Calculated properties

oxygen-doped silicon (Fd-3m) with a substitutional dopant concentration of 7.7×10²⁰ cm⁻³ (1.56 at.%) (neutral dopant superlattice, r2SCAN cell parameters of the undoped host, mm2 (C_2v) symmetry at the dopant, SOC excluded) was studied in TASK on r2SCAN geometries (remark: not checked against measurements; other states lie between the host-like edges), where its theoretical change in the band gap on doping (between the host-like band edges) equals 0.114 eV.
Within LC-ωPBE-D3(BJ)/SMD//B3LYP-D4, the aqueous oxidation of the Si-Sb bond of SiH2(OH)-SbH2 (a cluster model of antimony-doped silicon) by ClO⁻ (3 addl. explicit H2O, 1 M etchant, alt. path (not lowest found), stepwise oxidation) (remark: this method missed its lab check; only the oxidant's O transfer was searched, and its Cl transfer may be much faster) is found to have a Gibbs energy barrier at 25 °C (largest rise from the reactants or any minimum reached first) of 47.1 kJ/mol.
Within rev-vdW-DF2, the reaction SiH4* → SiH3* + H* on Si-terminated TaSi2(10-12) precovered with 11.8 Si per nm² (1.53 nm² cell) (remark: this method missed its lab check on clean surfaces' barriers) is found to have an activation barrier from the adsorbed reactant of 0.55 eV, a reverse activation barrier from the separately adsorbed products of 1.64 eV and an energy of the transition state relative to the gas-phase reactant of 0.23 eV.
Within r2SCAN+rVV10, the reaction H2(g) + Cl* → H* + HCl(g) (exchange with a surface group; the molecule's H atom bonds to the surface group's Cl atom, and the rest of the molecule stays on the surface) at a surface In atom on otherwise clean (11-20)-oriented InN surface (H adsorbed on a neighbouring N atom, 1.40 nm² slab cell) is found to have a zero-point correction to the adsorption energy before reaction of 0.09 eV and a zero-point correction to the reaction energy (from the separated reactants to the separated products) of 0.04 eV.
Within r2SCAN on PBEsol geometries, random substitution of nickel by platinum in nickel disilicide (Fm-3m) (defect-to-lattice-site ratio 12.1:100, corresponding to 36% of the nickel positions) is found to have a rough share of the projected density of states at the Fermi level (on Ni) of 47 %, a rough share of the projected density of states at the Fermi level (on Si) of 38 % and a rough share of the projected density of states at the Fermi level (on Pt) of 15 %.
The band of the Ga-O stretch of OH bonded to Ga (mixed with the torsion of OH bonded to Ga; 10 modes per cell) on (3 OH + H2O)/GaN(0001) with one adsorbate atop every surface Ga (cell area 1.0 nm²) was studied in DFT (PBEsol) (remark: not checked against measurements; the slab has an unscreened polarization field; another conformer than in r2SCAN+rVV10; rough, from few k-points), where its infrared intensity (per cell, summed over both in-plane directions) equals 740 km/mol.
the gas-phase ion-pair formation e⁻ + Hf(NHtBu)(OMe)3 → Hf(OMe)3⁻ + NHtBu⁺ (rearranged) + e⁻ was studied in r2SCAN-D4//ωB97X-D3(BJ) (remark: not checked against measurements), where its thermochemical threshold energy at 0 K equals 8.88 eV.
Within PBEsol on HSE06 geometries, Cu(i)–Hf(Si) in α-quartz silica (charge 0, spin 1/2, about C1 symmetry, nucleus: O with 1 Si at 1.59 Å and 1 Hf at 1.98 Å, 2.56 Å from the atom with the most spin) (remark: this charge is never the stable one) is found to have an isotropic ¹⁷O hyperfine coupling a of -41.1 MHz, an axial ¹⁷O hyperfine coupling b (A∥ = a + 2b) of -14.9 MHz, a quadrupole coupling eQVzz/h of ¹⁷O of -2.32 MHz and a net spin on the atom (in its Voronoi cell) of 0.108 electrons.
An N atom (bonded to 3 Si at 1.71 to 1.76 Å; 6.6 Å from the defect's centre; 2.9 Å into the amorphous Si3N4 from the interface) at interstitial O (charge -2; 0.8 Å into the amorphous SiO2 from the interface) in a stack of SiO2-covered Si3N4 was studied in HSE06 ΔSCF (remark: atoms' shifts narrowly missed their lab check; one small model of the interface; atoms move off their sites; not converged with the cell's size), where its core-level N 1s binding-energy shift (relative to the same atom without the defect) equals -0.75 eV.
cleavage of the Si–O bond of a Si(OH)2-O unit in the ring cluster Si(OH)2O(SiH2O)3 (modelling SiO2) by H2PO4⁻ in aqueous solution (associative attack at 1 molar etchant, with 3 more water molecules included explicitly) was studied in PBE0-D3(BJ)/SMD//B3LYP-D4 (remark: this method missed its lab check; in ωB97M-V/SMD it lies below a neighboring minimum, so is no barrier from that side), where its Gibbs energy of the third transition state relative to the separated reactants (Si-O breaks, 25 °C) equals 68.7 kJ/mol.
An O atom (bonded to 1 Ga and 3 Zn; 3.33 Å from the defect) at an O vacancy (charge 0; the missing O was bonded to 1 Ga and 3 Zn; nearest metals Zn at 1.6 Å, Zn at 1.6 Å, Zn at 1.9 Å, Ga at 2.2 Å and Ga at 3.2 Å) in amorphous oxide of Ga and Zn in the atomic ratio 1:1 was studied in r2SCAN meta-GGA (remark: not checked against measurements; a learned potential made the glass; with the core hole its sign may differ), where its initial-state O 1s binding-energy shift (relative to its element's mean in the defect-free film) equals -0.23 eV and its initial-state O 1s binding-energy shift (relative to the same atom without the defect) equals 0.10 eV.
Within HSE06 on r2SCAN geometries, an O atom (bonded to 1 Ga and 3 Zn; 3.88 Å from the defect) at interstitial H (charge -1; as a hydroxyl; nearest metals Zn at 2.4 Å, Ga at 2.6 Å, Zn at 2.6 Å, Ga at 2.7 Å and Zn at 2.8 Å) in amorphous In-Ga-Zn oxide (In:Ga:Zn = 1:1:4) (remark: such values missed their lab check; a learned potential made the glass; the structure isn't a minimum in HSE06; it may ionize in a larger cell; metals trap two of the electrons, and in HSE06 such forms are almost never as stable as charge +1; includes a lasting rearrangement of the glass) is found to have a quadrupole coupling C_Q of ¹⁷O of -2.29 MHz.
Within HSE06 at r2SCAN's lattice, interstitial H in CaF2 (Fm-3m) (charge -1, Oh symmetry) is found to have a mean distance from H to 8 F neighbours (for the defect's H) of 2.501 Å.
Within LAK on r2SCAN geometries, Be-doped GaP (F-43m, 7.7×10²⁰ cm⁻³, 3.12% of Ga sites substituted) (neutral dopants arranged periodically, fixed undoped r2SCAN cell, without spin-orbit interaction) (remark: not checked against measurements) is found to have an energy of the conduction valley at L relative to the band edge (undoped host) of 0.230 eV, a change on doping in the energy of the conduction valley at L relative to the band edge of -0.005 eV, an energy of the conduction valley at Γ relative to the band edge (undoped host) of 0.665 eV and a change on doping in the energy of the conduction valley at Γ relative to the band edge of -0.002 eV.
Within r2SCAN meta-GGA, La on Zr's site next to W on Hf's site in HfZrO4 (Pc) (polar orthorhombic phase, Hf and Zr in alternate (001) planes, charge +1, atom: O with 1 W at 1.88 Å, 1 Zr at 2.19 Å and 1 La at 2.28 Å, 1.9 Å from the defect) is found to have a Bader charge of O (ground state) of -1.18 e and a change in the Bader charge of O (from the perfect crystal) of 0.14 e.
Ag(Zr) in monoclinic zirconium dioxide (P2_1/c) (charge +2, spin 1/2, about C1 symmetry, nucleus: O with 1 Ag at 2.10 Å and 3 Zr at 2.24 to 2.57 Å, 2.57 Å from the atom with the most spin) was studied in r2SCAN on HSE06 geometries (remark: a lower, rearranged state exists), where its quadrupole coupling eQVzz/h of ¹⁷O equals -7.38 MHz and its net spin on the atom (in its Voronoi cell) equals 0.079 electrons.
Within r2SCAN+rVV10, polar orthorhombic (Pca21) Hf0.5Zr0.5O2 with Mg on 3.12% of the cation sites and Ta on 6.25% of the cation sites (stress-free, one quasi-random Zr15Hf14Ta2MgO64 cell) (remark: not checked against measurements) is found to have a Hill bulk modulus of 214 GPa and a Hill shear modulus of 112 GPa.
Within binary-encounter-Bethe (BEB) theory on G0W0 levels//ωB97X-D3(BJ), gaseous AlMeI2 (name: diiodo(methyl)aluminium) (remark: not checked against measurements) is found to have an electron-impact ionization rate coefficient (Maxwellian electrons, kT = 2 eV) of 7.9e-16 m³/s, an electron-impact ionization rate coefficient (Maxwellian electrons, kT = 3 eV) of 5.9e-15 m³/s, an electron-impact ionization rate coefficient (Maxwellian electrons, kT = 5 eV) of 3.4e-14 m³/s and an electron-impact ionization rate coefficient (Maxwellian electrons, kT = 10 eV) of 1.5e-13 m³/s.
The reaction N-H* + Sb(NMe2)3 → N-Sb(NMe2)2* + HNMe2 (first ligand exchange) on β-Si3N4(0001) surface with 6.0 NH2/nm² and 6.0 NH/nm² (1.50 nm² surface cell) was studied in transition-state theory on ωB97M-V//r2SCAN+rVV10 (remark: r2SCAN+rVV10 missed its lab check on barriers), where its log10 of the rate constant of crossing the barrier in s⁻¹ (from the adsorbed state, 100 °C) equals -1.3, its log10 of the rate constant of crossing the barrier in s⁻¹ (from the adsorbed state, 200 °C) equals 1.6, its log10 of the rate constant of crossing the barrier in s⁻¹ (from the adsorbed state, 300 °C) equals 3.4 and its log10 of the rate constant of crossing the barrier in s⁻¹ (from the adsorbed state, 400 °C) equals 4.7.
An N atom (in C9H24N3Zr; bonded to 2 C and Zr; accepting an H bond from O; one of 3 alike) of the adsorbed product of the step O-H* + Zr(NEtMe)4 → O-Zr(NEtMe)3* + HNEtMe on hydroxylated α-Al2O3 (0001) facet with bridge-bonded OH at a surface concentration of 15.3/nm² (at a coverage of 0.73/nm²) was studied in r2SCAN+rVV10 (remark: the product may have lower forms), where its shortest bond length N-C equals 1.45 Å, its longest bond length N-C equals 1.46 Å, its bond length N-Zr equals 2.13 Å, its hydrogen-bond length from H to its acceptor (accepted from O) equals 2.11 Å and its height above the adsorbate-free surface's top heavy atom equals 2.6 Å.
Within harmonic transition-state theory on optB88-vdW//rev-vdW-DF2, the reaction CH3CH(CH3)OH* → CH3CH(CH3)O* + H* on Rh(111) precovered with 1.3 hfac per nm² (1.57 nm² cell, hfac: hexafluoroacetylacetonate) (remark: the same calculation in rev-vdW-DF2 missed its lab check on clean surfaces' barriers; the barrier may be too high, as the path starts above the reactants' lowest state; may be too fast, as any rise to the separated fragments isn't counted) is found to have a log10 of the forward rate constant in s⁻¹ (200 °C) of 3.2, a log10 of the forward rate constant in s⁻¹ (300 °C) of 5.0 and a log10 of the forward rate constant in s⁻¹ (400 °C) of 6.3.
the reaction HfCp2Cl2* → HfCp2Cl* + Cl* on Hf/N-terminated HfN(100) was studied in RPBE//rev-vdW-DF2 (remark: this method puts whole depositions too far uphill), where its reaction energy (each species adsorbed separately) equals -0.01 eV.
Mg(Si)–B(C) in 4H-silicon carbide (Si on h and C on k, m = 2 μB at charge +1, m = 1 μB at charge 0, q = +1 in a metastable configuration) was studied in HSE06 hybrid DFT (remark: one charge is never the lowest (negative U); such barriers missed their lab check, and real ones can be far lower), where its classical capture barrier from the configuration-coordinate curves (hole capture at charge 0) equals 0.00 eV and its Marcus capture barrier (hole capture at charge 0) equals 0.00 eV.
Within r2SCAN+rVV10, the reaction SbH* → Sb* + H* (decomposition of an adsorbed fragment; the group's H moves to a surface Ge atom that is two bonds from its site) bridging the two atoms of one dimer (Ge and Ge) on Ge-terminated Si(001)-2×1, otherwise clean (2.36 nm² supercell) is found to have a zero-point correction to the activation barrier of -0.04 eV.
V(O)–Ti(Mg) in rock salt magnesium oxide (charge 0, spin 1, about C4v symmetry, nucleus: Mg with 5 O at 2.09 to 2.12 Å, 2.9 Å from the atom with the most spin, mean of 4 alike) was studied in r2SCAN on HSE06 geometries (remark: the isotropic part lacks core polarization), where its isotropic ²⁵Mg hyperfine coupling a equals -2.37 MHz and its axial ²⁵Mg hyperfine coupling b (A∥ = a + 2b) equals -0.55 MHz.
An In atom (bonded to 6 O at 2.08 to 2.32 Å) in amorphous oxide of In and Zn in the atomic ratio 2:1 (defect-free, melt-quenched sample 8) was studied in LAK on r2SCAN geometries (remark: such values missed their lab check, which had only other elements; a learned potential made the glass), where its quadrupole coupling C_Q of ¹¹⁵In equals -87 MHz.
Within r2SCAN with HSE06 band edges, Si(i) in ordered Mg0.25Zn0.75Se (P-43m) (ordered alloy) (remark: a lower state may be missing; the guest may have taken a host atom's site; an unsure finite-size correction; the host's gap may be too narrow) is found to have a transition level above valence band (+4/+2) of 0.74 eV and a transition level below conduction band (+4/+2) of 1.90 eV.
[TiOCl(H2O)4]⁺ + H⁺ + e⁻ = [TiCl(OH)(H2O)4]⁺ (aqueous) was studied in ωB97M-V/SMD//B3LYP-D4 with no outer waters (remark: this method missed its lab check; the method's mean absolute error on like measurements is 0.49 V), where its standard reduction potential vs SHE equals 0.32 V.
Within r2SCAN+rVV10, an N atom (bonded to 2 C and P; one of 3 alike) of intact adsorbed P(NMe2)3 on bare Cu(111) (coverage 1.14 per nm²) is found to have a shortest bond length N-C of 1.44 Å, a longest bond length N-C of 1.45 Å, a bond length N-P of 1.68 Å and a height above the adsorbate-free surface's top heavy atom of 3.5 Å.
thermal AB-cycle ALD of RuAl (A = RuH2(PF3)4, B = Al(CH3)3) on Al/Ru-terminated RuAl(110) (doses: 10 Pa for 2 s then 100 Pa for 10 s, with 5 s purges) was studied in a mean-field microkinetic model on r2SCAN+rVV10//rev-vdW-DF2 (worse than guessing on published processes) (remark: this model missed its lab check; growth from the precursor alone may be false; the slab's lower magnetic state isn't used; no growth of RuAl, with solid C favoured; that may be false, as this functional puts deposition too far uphill; the precursor alone deposits more if its residues can form a compound), where its net Al growth per cycle (400 °C) equals -0.0097 atoms/nm² and its net Ru growth per cycle (400 °C) equals 0.00 atoms/nm².
Fe(i) in monoclinic hafnia (net magnetization 3 μB (q = +3), 4 μB (q = +2)) was studied in DD-r2SCAN (remark: a lower electronic state was found; the host also self-traps holes; such values missed their lab check), where its vertical emission energy if radiative (hole capture at charge +2) equals 0.74 eV and its vertical photoionization energy (hole release from charge +3) equals 3.54 eV.
Within optB86b-vdW, a bilayer of MoSSe (Se-Mo-S from the bottom) on MoSSe (S-Mo-Se from the bottom) sliding from AbA BcB to AbA CaC stacking (at -2% biaxial strain, sites lettered from the bottom, anions in capitals) (remark: the same calculation in r2SCAN+rVV10 missed its lab check; sensitive to the choice of valence shells) is found to have a width of a shear domain wall (Frenkel-Kontorova model) of 4.45 nm.